Computed values

Q: What does MACE-MPA-0 (machine-learned potential) give for tetragonal CuPt5Co4 (P4/mmm) (ε_biax = +2% in the (001) plane)?
A: The strain energy per atom is 8.653 meV/atom and the average in-plane normal stress (+ tensile, − compressive) is 4.901 GPa.

Task: estimate the r2SCAN meta-GGA result for tetragonal In3Ru (P42/mnm) (ε_biax = +0.75% in the (110) plane).
Answer: strain energy per atom 1.318 meV/atom and average in-plane normal stress (+ tensile, − compressive) 1.276 GPa

Q: What does PET-OMat-S (machine-learned potential) give for LaY2B6 (R-3m) (+3% biaxial strain in the (0001) plane)?
A: The strain energy per atom is 9.524 meV/atom and the average in-plane normal stress (+ tensile, − compressive) is 2.413 GPa.

Task: estimate the DFT (PBEsol) result for rhombohedral TaLaMg2O6 (R-3) (uniaxial strain ε = +1% along [11-20]).
Answer: strain energy per atom 0.787 meV/atom and uniaxial normal stress (compression negative) 2.131 GPa

Task: estimate the MACE-MPA-0 (machine-learned potential) result for Sc2GaAlN4 (I-4) (+3% uniaxial strain along [110], other dimensions held).
Answer: strain energy per atom 6.832 meV/atom and uniaxial normal stress (compression negative) 5.476 GPa

Q: What does r2SCAN meta-GGA give for tetragonal ZrSeS (P-4m2) (uniaxial strain ε = +0.5% along [100])?
A: The strain energy per atom is 0.116 meV/atom and the uniaxial normal stress (compression negative) is 0.346 GPa.

Q: What does PET-MAD-S 1.6 (machine-learned potential) give for GaCr2C MAX phase (P63/mmc) (ε_biax = -2% in the (0001) plane)?
A: The strain energy per atom is 10.75 meV/atom and the average in-plane normal stress (+ tensile, − compressive) is -7.889 GPa.

Task: estimate the PET-MAD-S 1.6 (machine-learned potential) result for Nb4InGaC2 (P-6m2) (-0.8% biaxial strain in the (0001) plane).
Answer: strain energy per atom 1.600 meV/atom and average in-plane normal stress (+ tensile, − compressive) -2.149 GPa

Q: What does MACE-MPA-0 (machine-learned potential) give for monoclinic Al4PAsSb2 (Cm) (uniaxial strain ε = +1.5% along [001])?
A: The strain energy per atom is 1.393 meV/atom and the uniaxial normal stress (compression negative) is 1.172 GPa.

Task: estimate the HSE06 hybrid DFT result for Ba2BiTaO6 (C2/m) (-4.5% uniaxial strain along [010], other dimensions held) (remark: doubtful: two programs disagree under PBEsol).
Answer: strain energy per atom 24.65 meV/atom

Task: estimate the MS-B86bl result for NaInO2 (R-3m) (-2.4% uniaxial strain along [1-100], other dimensions held).
Answer: strain energy per atom 5.517 meV/atom and uniaxial normal stress (compression negative) -5.252 GPa

Task: estimate the r2SCAN meta-GGA result for monoclinic Ni4TiZrHfAs3P (Pm) (ε_biax = +2% in the (001) plane).
Answer: strain energy per atom 9.071 meV/atom and average in-plane normal stress (+ tensile, − compressive) 4.772 GPa

Q: What does PET-OMat-S (machine-learned potential) give for orthorhombic In5Ag (Cmmm) (ε_biax = -0.8% in the (100) plane) (remark: doubtful: it relaxed to a cell whose proportions differ from the given one's by over 8%)?
A: The strain energy per atom is 0.289 meV/atom and the average in-plane normal stress (+ tensile, − compressive) is -0.162 GPa.

Task: estimate the r2SCAN meta-GGA result for BaSr3Zr4O12 (P-42m) (+1% biaxial strain in the (001) plane, other dimensions held).
Answer: strain energy per atom 2.916 meV/atom and average in-plane normal stress (+ tensile, − compressive) 3.309 GPa

Q: What does r2SCAN meta-GGA give for trigonal In3Ni2 (P-3m1) (uniaxial strain ε = -1.2% along [0001]) (remark: doubtful)?
A: The strain energy per atom is 1.651 meV/atom.

Q: What does OFR2 give for TiIr (P4/mmm) (-1.6% uniaxial strain along [001]) (remark: doubtful)?
A: The strain energy per atom is 3.029 meV/atom.

Task: estimate the DFT (PBEsol) result for orthorhombic Ti4Zr2GeAs2 (Amm2) (ε_biax = +2% in the (001) plane).
Answer: strain energy per atom 7.708 meV/atom and average in-plane normal stress (+ tensile, − compressive) 4.040 GPa

Q: What does rigid-ion Morse (force field) give for orthorhombic MnCa2O3 (Immm) (uniaxial strain ε = +2.4% along [010])?
A: The strain energy per atom is 4.945 meV/atom and the uniaxial normal stress (compression negative) is 4.916 GPa.

Task: estimate the r2SCAN meta-GGA result for trigonal TlSrO6I (P312) (uniaxial strain ε = -3% along [1-100]).
Answer: strain energy per atom 4.503 meV/atom and uniaxial normal stress (compression negative) -3.014 GPa

Q: What does EAM (force field) give for TaNi3 (Pmmn) (-2% uniaxial strain along [100])?
A: The strain energy per atom is 3.357 meV/atom and the uniaxial normal stress (compression negative) is -4.327 GPa.

Task: estimate the DFT (PBEsol) result for triclinic CuLu3O6 (P-1) (+3% [010] uniaxial strain, lateral dimensions fixed).
Answer: strain energy per atom 11.03 meV/atom and uniaxial normal stress (compression negative) 9.982 GPa

Q: What does MACE-MPA-0+D3(BJ) (machine-learned potential) give for trigonal Al2In2STe3 (P3m1) (ε_biax = +1% in the (0001) plane)?
A: The strain energy per atom is 1.366 meV/atom and the average in-plane normal stress (+ tensile, − compressive) is 0.701 GPa.

Q: What does rigid-ion Morse (force field) give for rhombohedral SnCaO3 (R-3) (ε_biax = -4.5% in the (0001) plane)?
A: The strain energy per atom is 48.64 meV/atom and the average in-plane normal stress (+ tensile, − compressive) is -13.34 GPa.

Q: What does DFT (PBEsol) give for monoclinic Cd6S2SeTe3 (Cm) (ε_biax = -2% in the (001) plane)?
A: The strain energy per atom is 4.278 meV/atom and the average in-plane normal stress (+ tensile, − compressive) is -1.132 GPa.

Task: estimate the PET-OMAD-S (machine-learned potential) result for cubic InPd (Pm-3m) (ε_biax = +3% in the (111) plane).
Answer: strain energy per atom 19.49 meV/atom and average in-plane normal stress (+ tensile, − compressive) 5.843 GPa

Task: estimate the PBEsol+D3 result for orthorhombic AlGa3P2As2 (Fmm2) (ε_biax = +1.5% in the (100) plane).
Answer: strain energy per atom 4.983 meV/atom and average in-plane normal stress (+ tensile, − compressive) 2.457 GPa

Q: What does PET-OMat-S (machine-learned potential) give for TaTiCo6 (Pmm2) (+2% biaxial strain in the (001) plane)?
A: The strain energy per atom is 9.016 meV/atom and the average in-plane normal stress (+ tensile, − compressive) is 5.872 GPa.

Q: What does r2SCAN meta-GGA give for a nanosheet of SnZrSSe3 (+1% in-plane uniaxial strain perpendicular to the shortest lattice vector)?
A: The strain energy per atom is 0.014 meV/atom and the 2D uniaxial stress σ (positive in tension) is 0.099 N/m.

Q: What does SevenNet-l3i5 (machine-learned potential) give for orthorhombic Ni4Pt4Mn3 (Immm) (ε_biax = -2.25% in the (001) plane) (remark: not the ground state; doubtful: it relaxed to a cell whose proportions differ from the given one's by over 8%)?
A: The strain energy per atom is 10.34 meV/atom and the average in-plane normal stress (+ tensile, − compressive) is -5.446 GPa.

Task: estimate the MACE-MPA-0 (machine-learned potential) result for monoclinic V5MgO12 (C2) (uniaxial strain ε = -2% along [100]).
Answer: strain energy per atom 0.979 meV/atom and uniaxial normal stress (compression negative) -1.119 GPa

Task: estimate the r2SCAN meta-GGA result for low-temperature monoclinic BiBaO3 (P21/c) (ε_biax = +3% in the (001) plane).
Answer: strain energy per atom 20.02 meV/atom and average in-plane normal stress (+ tensile, − compressive) 6.454 GPa

Task: estimate the r2SCAN meta-GGA result for trigonal Zr27O49 (P3m1) (ε_biax = +0.8% in the (11-20) plane).
Answer: strain energy per atom 1.638 meV/atom and average in-plane normal stress (+ tensile, − compressive) 2.790 GPa